PET-MAD-S 1.6 (machine-learned potential) predicts that the (100) surface of AgAl3 [P4/nmm] (5.7 Å film) has a surface energy of 0.95 J/m2.
r2SCAN gives Br substituting for S in TiS [P-6m2] (1 in 18) a lattice constant a of 3.278 Å, a lattice constant c of 3.221 Å, a mean distance from the doped site to its 6 nearest neighbours of 2.567 Å and a change in volume per atom of 1.042 %.
MS2 gives Ti4GeSi [P4/mcc, no. 124] a density of states within about 0.4 eV of the Fermi level of 0.610 states/eV per atom.
r2SCAN gives Sc3Ru2Au(101) surface [P4/mmm, no. 123] (12.3-Å-thick slab) a density of states within about 0.2 eV of the Fermi level of 0.499 states/eV per atom.
LDA predicts that ScAuGa [P-62m, no. 189] (remark: doubtful: it includes the strain energy of another functional's geometry) has a formation energy of -0.80 eV/atom.
PBEsol predicts that Ge5Si4C [R3m, no. 160] (remark: without LO-TO splitting) has a highest zone-center phonon frequency of 619 cm-1.
LDA predicts that Cr2Ir3B5 [Imm2] has a density of states within about 0.4 eV of the Fermi level of 0.508 states/eV per atom.
rev-vdW-DF2 predicts that ScZrGe [P4/nmm] (remark: doubtful: it includes the strain energy of another functional's geometry) has a formation energy of -0.71 eV/atom.